ωB97M-V//r²SCAN+rVV10 gives the reaction Hf(OCH3)* + F* + Si(CH3)3(OCH3)(g) → Hf(OCH3)2* + SiF(CH3)3(g) at a top Hf atom (originally bonded to 6 F) on (-111) HfF4 (cell area 1.78 nm²) (remark: not checked against measurements; a state may be metastable) a ligand-uptake reaction energy of -0.30 eV.
rev-vdW-DF2//r²SCAN+rVV10 predicts that the reaction Al* + DME(g) → Al(DME)* (DME = 1,2-dimethoxyethane) at the added Al atom (originally bonded to 5 F) on α-AlF3(01-12) with one added AlF3 unit (1.92 nm² cell) (remark: not checked against measurements; a state may be metastable) has a ligand-uptake reaction energy of -1.92 eV.
ωB97M-V//r²SCAN+rVV10 gives the reaction Y(HCOO)2* + F* + HCOOH(g) → Y(HCOO)3* + HF(g) at a top Y atom (originally bonded to 8 F) on (010) YF3 (cell area 1.66 nm²) (remark: not checked against measurements; a state may be metastable) a ligand-uptake reaction energy of -0.16 eV.
ωB97M-V//r²SCAN+rVV10 gives the reaction Al* + F* + HBr(g) → AlBr* + HF(g) at a top Al atom (originally bonded to 3 F and 3 O) on surface-fluorinated α-Al2O3(0001), 10.2 F nm⁻² (restructured surface, 1.37 nm² supercell) (remark: not checked against measurements; the surface has many rebuilt forms, and lower ones may exist) a ligand-uptake reaction energy of -0.06 eV.